Within RPBE ΔSCF on r²SCAN+rVV10 geometries, a Cl atom (in Cl4Mo; bonded to Mo, and to 2 Ti of the surface) of the adsorbed product of the step MoCl5 → MoCl4* + Cl* on adsorbate-free Ti (0001) facet (coverage 0.84 per nm²) (remark: its lab check passed, but had no case like this; the product may have lower forms) is found to have a BE(Cl 2p3/2) relative to the Fermi edge with single-line experimental calibration of 199.72 eV.